DFT results

MoGeSi (I4mm, tetragonal), (110) facet, 9.2-Å-thick slab
functional: PBE
density of electronic states g(E) within roughly 0.2 eV on either side of the Fermi level: 0.544 states/eV per atom

MoC, (10-10) film, about 8 Å thick
functional: PBE+SOC
density of electronic states g(E) within roughly 0.2 eV on either side of the Fermi level: 0.398 states/eV per atom

WMo3N2 (Imm2), (100) surface, 4.2 Å film
functional: PBEsol
remark: doubtful
density of electronic states g(E) within roughly 0.2 eV on either side of the Fermi level: 0.944 states/eV per atom

PdSn4, (110) slab, film thickness ~8 Å
functional: r²SCAN
remark: doubtful
density of electronic states g(E) within roughly 0.2 eV on either side of the Fermi level: 0.414 states/eV per atom